Task: estimate the PET-MAD-S 1.6+D3(BJ) (machine-learned potential) result for cubic aluminium antimonide (biaxially strained by +3% in the (111) plane).
Answer: strain-induced change in total energy 18.41 meV atom⁻¹ and ⟨σ_∥⟩ (tension positive) 3.236 GPa

Q: What does PET-OMAD-S (machine-learned potential) give for CaFCl (P63/mmc) (+1.5% uniaxial strain along [1-100], other dimensions held)?
A: The strain-induced change in total energy is 1.351 meV atom⁻¹ and the stress along the uniaxial loading direction (positive for tension) is 1.621 GPa.